Calculated properties

crystal; symmetry; system; method; remark; result
Cu₂₉Se₁₆; #2; -; PET-MAD corrected by r2SCAN, by classical dynamics; -; log Dtr (or upper bound) for Cu in the ideal lattice at T = 600 K -5.40 log₁₀ of cm²/s
NaCu₅S₃; #182; element: Cu, temperature: 600, vacancies: 0; PET-MAD corrected by r2SCAN, by classical dynamics; an upper limit; log Dtr (or upper bound) for Cu in the ideal lattice at T = 600 K -7.47 log₁₀ of cm²/s
Cu₁₇Te₃S₁₀; #5; element: Cu, temperature: 600, vacancies: 0; PET-MAD corrected by r2SCAN, by classical dynamics; -; "log Dtr (or upper bound) for Cu in the ideal lattice at T = 600 K -5.47 log₁₀ of cm²/s; activation energy for Cu diffusion in the perfect crystal from MD with a DFT-corrected potential 0.22 eV"